First-principles data

| compound | symmetry | case | method | remark | result | measured |
|---|---|---|---|---|---|---|
| Li3AsO4 (lithium arsenate) | Pmn21 | biaxially strained by +0.5% in the (001) plane | r2SCAN+D4 | - | directionally averaged hole effective mass (harmonic mean) 2.977 mₑ | - |
| TiO2 (titanium dioxide) | P3121 | +0.5% axial strain in the [0001] direction | GFN1-xTB (tight binding) | - | directionally averaged hole effective mass (harmonic mean) 2.625 mₑ; E_strain 0.060 meV per atom; uniaxial stress (+ tensile, − compressive) 0.213 GPa | unstrained TiO2 (anatase, I41/amd): hole mass = 0.8 m_e |
| rutile ZnF2 | P42/mnm | +0.8% biaxial strain in the (001) plane | PBE | doubtful | directionally averaged hole effective mass (harmonic mean) 1.721 mₑ | - |
| tetragonal BaO2 | I4/mmm | - | PBE | doubtful | directionally averaged hole effective mass (harmonic mean) 3.191 mₑ | - |
| ordered Hf0.25Zr0.75O2 | Amm2 | - | LAK | doubtful | directionally averaged hole effective mass (harmonic mean) 1.576 mₑ | - |
| Al2TaNbO8 | C2/m | - | MS2 | - | directionally averaged hole effective mass (harmonic mean) 1.711 mₑ | - |
| O6 Pb2 Sn1 Zr1 | Amm2 | - | PBE | - | directionally averaged hole effective mass (harmonic mean) 0.611 mₑ | - |
| LuVS4 | I41/amd | -1% uniaxial strain along [110] | PBEsol | - | directionally averaged hole effective mass (harmonic mean) 1.008 mₑ; E_strain 0.183 meV per atom; uniaxial stress (+ tensile, − compressive) -0.234 GPa | - |
| O8 Si1 Ti3 | Cmmm | - | GFN1-xTB (tight binding) | - | directionally averaged hole effective mass (harmonic mean) 0.972 mₑ | - |
| Mg3Y2P4 | P-43m | on the lattice of Mg3Y2As4 | PBE | - | directionally averaged hole effective mass (harmonic mean) 0.605 mₑ | - |
| Ge1 O6 Pb1 Ti2 | P4/mmm | - | LDA | - | directionally averaged hole effective mass (harmonic mean) 0.422 mₑ | - |
| Ba1 O6 Pb1 Zr2 | Cmcm | - | PBE | - | directionally averaged hole effective mass (harmonic mean) 0.825 mₑ | - |